rev-vdW-DF2 predicts that O₂ adsorbed on Rh(111) already carrying 6.0 Cl adatoms per square nanometre (supercell area of 1.01 nm²) has a shortest O-Rh distance (adsorbate O, surface Rh) of 1.95 Å and an intra-adsorbate O–O bond length of 1.37 Å.